Computed values

B3PW91 run on C10H4Cl2N4Se4 (#14), fixed C10H4Cl2N4S4 cell finished: calculated minimum direct band gap = 2.525 eV